Within r2SCAN ΔSCF on r2SCAN+rVV10 geometries, an I atom (bonded to Hf, and to Cu of the surface; one of 2 alike) of intact adsorbed HfI4 on clean Cu(111) (coverage 1.14 per nm²) (remark: its lab check passed, but had no case like this) is found to have an I 3d5/2 core-level binding energy relative to E_F (calibrated against one experimental peak) of 619.67 eV.

Bis(ethylcyclopentadienyl)ruthenium adsorbed on a full inhibitor layer of butylamine (bound by BuNH2 → C4H10N* + ½ H2; 2.5 per nm²) on clean Ru(0001) (1.57 nm² cell) was studied in optB88-vdW//r2SCAN+rVV10 (remark: not checked against measurements), where its molecular adsorption energy, E(surface + molecule) − E(surface) − E(molecule) equals -1.04 eV.

a lone Rh adatom at a step of Ir(100) whose edge runs along a close-packed row was studied in r2SCAN+rVV10, where its step-foot site energy referenced to the terrace equals -0.406 eV.

Within transition-state theory on optB88-vdW//r2SCAN+rVV10, bis(tert-butylimido)bis(dimethylamido)molybdenum adsorbed on a full inhibitor layer of butylphosphonic acid (bound by BuPO3H2 → PC4H10O3* + ½ H2; 5.9 per nm²), less one molecule per cell, on bare Mo(110) (1.54 nm² cell, gas at 10 Pa) (remark: not checked against measurements; the reference layer relaxed to a lower form; with estimated vibrations) is found to have a log10(equilibrium coverage) of the molecularly adsorbed species at 250 °C, as a fraction of sites and with reactions neglected of -7.9.

Interstitial sulfur (S_i) diffusion in monoclinic gallium sesquioxide (path: the lowest for long-range travel along one line, charge +2) was studied in GGA-PBEsol (remark: a rival form or path lies close; not checked against measurements), where its pressure derivative of the migration barrier, dE_m/dP equals -3.9 Å3, its slope of migration energy vs. tensile biaxial strain in the (001) plane equals 134 meV/% and its strain coefficient of the migration energy under uniaxial tension along [100] equals 55 meV/%.

Boron substituting for hafnium in polar orthorhombic hafnium(IV) oxide (space group Pca21) was studied in DD-RSH-CAM (remark: the carriers may be the host's own; a charge may not be stable; a further charge may be stable; this method missed its lab check), where its highest stable charge q equals 3 e.

Within HSE, an interstitial magnesium atom in α-diarsenic tritelluride (space group C2/m) (with the pure elements as reservoirs) (remark: a lower state may be missing; the guest may have taken a host atom's site; not checked against measurements) is found to have a formation energy in the 0 charge state with the Fermi level at the valence band maximum of -0.36 eV.

Within transition-state theory with Eckart tunneling on r2SCAN-D4//ωB97X-D3(BJ), the gas-phase reaction WF6 + SiH3OH → W(OSiH3)F5 + HF (second reactant: a molecular model of a lone silanol, in its smallest model; surface modeled: silica) (remark: not checked against measurements) is found to have a log10 of the high-pressure-limit rate constant (cm³ molecule⁻¹ s⁻¹) at 100 °C of -21.5, a log10 of the high-pressure-limit rate constant (cm³ molecule⁻¹ s⁻¹) at 200 °C of -20.0, a log10 of the high-pressure-limit rate constant (cm³ molecule⁻¹ s⁻¹) at 300 °C of -19.1 and a log10 of the high-pressure-limit rate constant (cm³ molecule⁻¹ s⁻¹) at 400 °C of -18.4.